Simulation summary

When cubic ScPb2SbS6 [Fm-3m, no. 225] is calculated with GGA-PBEsol, the volume is 23.3 Å³/atom.
We ran PET-OMat-S (machine-learned potential) on monoclinic GeSi3O8 [P2/m, no. 10] and found that its volume is 8.5 Å³/atom.
We ran MACE-MPA-0 (machine-learned potential) on rhombohedral SnSi5C6 [R3, no. 146] (biaxially strained by -0.8% in the (0001) plane) and found that its volume is 11.3 Å³/atom.
We ran MACE-MPA-0 (machine-learned potential) on orthorhombic SrBiCuS3 [Cmcm, no. 63] and found that its volume is 23.4 Å³/atom.